DFT results

Task: estimate the SevenNet-l3i5 (machine-learned potential) result for NiW2 (Fm-3m).
Answer: average volume per atom 16.0 A^3/atom

Q: What does rev-vdW-DF2 give for PbSnBr2I2 (Pm) (ε_biax = +2.4% in the (001) plane, all other strains zero)?
A: The ΔE vs. the undeformed cell is 4.737 meV/atom and the mean biaxial stress (tension positive) is 0.781 GPa.

Q: What does GGA-PBE give for InNbO4 (Imm2)?
A: The ρ is 3.594 g/cm³, the average nearest-neighbor distance is 1.937 angstrom, the a-axis lattice constant is 3.906 angstrom, the unit-cell parameter b is 6.330 angstrom, the cell parameter along the c axis is 10.15 angstrom and the average In-site bond length (5 nearest neighbors) is 2.130 angstrom.

Task: estimate the GGA-PBE result for Mo3RuNi2Si3 (P3m1) (+1% biaxial strain in the (0001) plane).
Answer: average volume per atom 15.4 A^3/atom

Q: What does DFT-LDA give for Zr5Sn3O (P63/mcm) (strained +4.5% in shear between [0001] and [1-100])?
A: The DOS within ~0.4 eV of E_F is 0.504 states/eV per atom, the ΔE vs. the undeformed cell is 8.840 meV/atom and the τ is 3.401 GPa.

Q: What does GGA-PBE give for ordered K0.8Na0.2Cl (R-3m) (+2.4% (0001) biaxial strain)?
A: The average volume per atom is 31.2 A^3/atom.

Q: What does MACE-MPA-0 (machine-learned potential) give for FeCoB2 (P21/m) (uniaxial [001] strain of +4.5%)?
A: The average volume per atom is 7.9 A^3/atom.

Q: What does GLLB-SC give for CaZnO2 (P-4m2)?
A: The calculated lowest direct bandgap is 3.718 eV.